r2SCAN gives the (101) surface plane of Ru4ScZr5 in P4/mmm, tetragonal (12.7 Å thick film) a work function of 3.78 eV.

r²SCAN-L gives AlGeTe3 in P-31m, trigonal a harmonic mean of the directional hole effective masses of 0.364 m_e.

HISS predicts that a neutral Ga-on-P antisite in Al3As3GaP in Amm2, orthorhombic (64 atoms/cell) has a computed HOMO-LUMO energy gap ΔEHL of 0.745 eV, a total spin moment per cell of 2 μ_B and a max. atomic spin moment ms of 0.299 μ_B.

r2SCAN predicts that Co4SSb4Te3 in P1, triclinic has an enthalpy of mixing ΔH_mix from the P21/c end members CoSbS and CoSbTe of 42.97 meV per atom.

TM predicts that tetragonal antiperovskite AsCr3N (remark: doubtful: it includes the strain energy of another functional's geometry) has a ΔHf of -0.32 eV atom⁻¹.

HSE12s gives the (11-20) surface plane of CaCoGa4Ni2 in R-3m, rhombohedral (4.0 Å thick film) a computed E_gap of 0.00 eV.

PET-MAD-S 1.6 (machine-learned potential) gives Ga2I6Sn in R3, rhombohedral (remark: doubtful: it includes the strain energy of another functional's geometry) a ΔHf of -0.71 eV atom⁻¹.

r²SCAN+rVV10 predicts that a Ge dopant on a Si site in wurtz-stannite Cu2FeS4Si (1 out of 4) has a computed widest band gap in the vicinity of the Fermi level of 0.643 eV and a computed HOMO-LUMO energy gap ΔEHL of 0.643 eV.